| compound | symmetry | theory | ΔEf [eV per atom] |
|---|---|---|---|
| sodium lutetium sulfide | No. 166 | HSE06 | -2.0 |
| In2PtLi | No. 225 | r2SCAN | -0.6 |
| Ga27As26Se | No. 216 | r2SCAN | -0.4 |
| AgBa2O2Br | No. 166 | r2SCAN+rVV10 | -2.2 |
| YSiI | No. 164 | r2SCAN+rVV10 | -1.2 |
| trithallium phosphate | No. 173 | r2SCAN | -1.7 |
| Y2SbSe | P4/mmm | r2SCAN+rVV10 | -1.7 |
| Ir2MgY2 | No. 71 | r2SCAN | -0.8 |